| Compound | Symmetry | Case | Method | Remark | Result |
|---|---|---|---|---|---|
| L12 TiCo3 | Pm-3m, #221 | (111) face, 10.2 Å film | PBE | doubtful: it includes the strain energy of another functional's geometry | specific surface energy 2.27 J m-2 |
| Fe2NiSi | F-43m, #216 | (110) face, 3.9 Å film | PBE | - | electronic density of states near the Fermi level (within about 0.2 eV) 0.792 states/eV per atom; spin polarization near the Fermi level -29.46 %; largest atomic spin magnetic moment 2.919 μ_B |
| RhF3 | R-3c, #167 | (11-20) face, 4.9 Å film | BLYP | doubtful: it includes the strain energy of another functional's geometry | specific surface energy 1.00 J m-2 |
| Ga2Al3P3As2 | R3m | (11-20) surface, 7.9 Å film | PBE | - | average distance from each atom to its closest neighbor 2.384 Å; film thickness t from the outermost nuclear positions 6.672 Å; shortest interatomic distance 2.334 Å |
| ZnP2 | - | film, in (001) orientation,, about 14 Å thick, with As for the outermost P | PBEsol | - | computed VBM–CBM gap 1.32 eV |
| TaMo4 | R-3m | (0001) surface, 4.6 Å film | PBEsol | - | electronic density of states near the Fermi level (within about 0.2 eV) 1.171 states/eV per atom |
| TaSi5C6 | P3m1, #156 | - | PBE | - | electronic density of states near the Fermi level (within about 0.4 eV) 0.181 states/eV per atom |
| AlIn3PAs2Sb | Amm2, #38 | - | PBEsol | - | formation energy from the elements -0.05 eV/atom |
| MnSiO4 | Cmmm, #65 | - | r2SCAN | - | computed maximum bandgap in the neighbourhood of the Fermi energy 0.756 eV; computed energy of the lowest unoccupied state relative to the highest occupied state 0.756 eV |
| TiNiGe | Pnma, #62 | neutral interstitial hydrogen atom, 24-atom cell | vdW-DF2 | doubtful | M_tot per cell 0.342 μ_B; largest atomic spin magnetic moment 0.039 μ_B |
| LiZnN | F-43m, #216 | mercury dopant on a lithium site, 1 in 16 | r2SCAN+D3(BJ) | doubtful: it includes the strain energy of another functional's geometry | substitutional energy 6.00 eV |
| KAgSb2S4 | C2, #5 | (100) face, 13.6 Å film | PET-OMAD-S (machine-learned potential) | - | specific surface energy 0.10 J m-2 |